HF/NiAl(110) with mixed Al/Ni termination / detailed balance with unit sticking on r2SCAN+rVV10//rev-vdW-DF2 (remark: the same calculation in rev-vdW-DF2 missed its lab check on binding energies) / log10 of the desorption rate constant in s⁻¹ (200 °C): 11.3 / log10 of the desorption rate constant in s⁻¹ (300 °C): 11.7 / log10 of the desorption rate constant in s⁻¹ (400 °C): 11.9
HI adsorbate on Mo(321) / detailed balance with unit sticking on rev-vdW-DF2 (remark: this method missed its lab check on binding energies) / log10 of the desorption rate constant in s⁻¹ (200 °C): 5.2 / log10 of the desorption rate constant in s⁻¹ (300 °C): 6.8 / log10 of the desorption rate constant in s⁻¹ (400 °C): 8.0
CH3CHO adsorbed on Co/Si-terminated CoSi2(110) / detailed balance with unit sticking on RPBE//rev-vdW-DF2 (remark: the same calculation in rev-vdW-DF2 missed its lab check on binding energies) / log10 of the desorption rate constant in s⁻¹ (200 °C): 9.0 / log10 of the desorption rate constant in s⁻¹ (300 °C): 10.5 / log10 of the desorption rate constant in s⁻¹ (400 °C): 11.5
Zn(C2H5)F adsorbate on Ir(111) / detailed balance with unit sticking on RPBE//rev-vdW-DF2 (remark: the same calculation in rev-vdW-DF2 missed its lab check on binding energies; some starts fell apart, so it may be short-lived) / log10 of the desorption rate constant in s⁻¹ (200 °C): 12.2 / log10 of the desorption rate constant in s⁻¹ (300 °C): 12.8 / log10 of the desorption rate constant in s⁻¹ (400 °C): 13.2
H2 adsorbed on C54-TiSi2(111) with Si termination / detailed balance with unit sticking on optB88-vdW//rev-vdW-DF2 (remark: the same calculation in rev-vdW-DF2 missed its lab check on binding energies) / log10 of the desorption rate constant in s⁻¹ (200 °C): 11.2 / log10 of the desorption rate constant in s⁻¹ (300 °C): 11.1 / log10 of the desorption rate constant in s⁻¹ (400 °C): 11.1
Si2H6 bound to the silicon-terminated (10-11) face of hexagonal-phase MoSi2 / detailed balance with unit sticking on optB88-vdW//rev-vdW-DF2 (remark: the same calculation in rev-vdW-DF2 missed its lab check on binding energies) / log10 of the desorption rate constant in s⁻¹ (200 °C): 10.4 / log10 of the desorption rate constant in s⁻¹ (300 °C): 11.1 / log10 of the desorption rate constant in s⁻¹ (400 °C): 11.5
HCN adsorbate on Ru(10-11) / detailed balance with unit sticking on rev-vdW-DF2 (remark: this method missed its lab check on binding energies) / log10 of the desorption rate constant in s⁻¹ (200 °C): -8.7 / log10 of the desorption rate constant in s⁻¹ (300 °C): -4.2 / log10 of the desorption rate constant in s⁻¹ (400 °C): -1.1
WF6 adsorbed on W(110) / detailed balance with unit sticking on optB88-vdW//rev-vdW-DF2 (remark: the same calculation in rev-vdW-DF2 missed its lab check on binding energies; an adsorbed state has a lower form, perhaps behind a barrier; some starts fell apart, so it may be short-lived) / log10 of the desorption rate constant in s⁻¹ (200 °C): 1.8 / log10 of the desorption rate constant in s⁻¹ (300 °C): 4.1 / log10 of the desorption rate constant in s⁻¹ (400 °C): 5.7